CuAu3Ga2Al2Te8 (#81), temperature: 600, bands: hse06, doping: 19 by Boltzmann transport at a constant relaxation time (r2SCAN's bands fitted to HSE06's, with spin-orbit coupling) => Seebeck coefficient at 600 K and a hole concentration of 10¹⁹ cm⁻³ in the constant relaxation time approximation 341 uV/K, m*_cond (10¹⁹ holes/cm³, 600 K) 0.52 mₑ, complexity factor at 600 K under 10¹⁹ cm⁻³ hole doping 1.6, p-type power factor maximised over carrier concentration at 600 K for a 10 fs scattering time 14.7 μW/(cm K²), doping-optimized p-type power factor along the most favorable axis at 600 K for a 10 fs scattering time 15.7 μW/(cm K²), p-type PF_best/PF_worst at 600 K and the optimal doping for the best axis 1.3
TlNbS3 (thallium niobium sulfide) (#62), temperature: 600, bands: hse06, doping: 19 by Boltzmann transport at a constant relaxation time (r2SCAN's bands fitted to HSE06's, with spin-orbit coupling) => Seebeck coefficient at 600 K and a hole concentration of 10¹⁹ cm⁻³ in the constant relaxation time approximation 433 uV/K, m*_cond (10¹⁹ holes/cm³, 600 K) 1.16 mₑ, complexity factor at 600 K under 10¹⁹ cm⁻³ hole doping 1.4, p-type power factor maximised over carrier concentration at 600 K for a 10 fs scattering time 16.9 μW/(cm K²), doping-optimized p-type power factor along the most favorable axis at 600 K for a 10 fs scattering time 27.6 μW/(cm K²), p-type PF_best/PF_worst at 600 K and the optimal doping for the best axis 6.0
KPb4LaSe6 (potassium lead lanthanum selenide) (#141), temperature: 600, bands: hse06, doping: 19 by Boltzmann transport at a constant relaxation time (r2SCAN's bands fitted to HSE06's, with spin-orbit coupling) => Seebeck coefficient at 600 K and a hole concentration of 10¹⁹ cm⁻³ in the constant relaxation time approximation 360 uV/K, m*_cond (10¹⁹ holes/cm³, 600 K) 0.37 mₑ, complexity factor at 600 K under 10¹⁹ cm⁻³ hole doping 3.2, p-type power factor maximised over carrier concentration at 600 K for a 10 fs scattering time 22.5 μW/(cm K²), doping-optimized p-type power factor along the most favorable axis at 600 K for a 10 fs scattering time 33.5 μW/(cm K²), p-type PF_best/PF_worst at 600 K and the optimal doping for the best axis 63.0
Bi2CdTe4 (bismuth cadmium telluride) (#166), temperature: 600, bands: hse06, doping: 19 by Boltzmann transport at a constant relaxation time (r2SCAN's bands fitted to HSE06's, with spin-orbit coupling) => Seebeck coefficient at 600 K and a hole concentration of 10¹⁹ cm⁻³ in the constant relaxation time approximation 222 uV/K, m*_cond (10¹⁹ holes/cm³, 600 K) 0.68 mₑ, complexity factor at 600 K under 10¹⁹ cm⁻³ hole doping 0.9, p-type power factor maximised over carrier concentration at 600 K for a 10 fs scattering time 55.9 μW/(cm K²), doping-optimized p-type power factor along the most favorable axis at 600 K for a 10 fs scattering time 74.0 μW/(cm K²), p-type PF_best/PF_worst at 600 K and the optimal doping for the best axis 1.5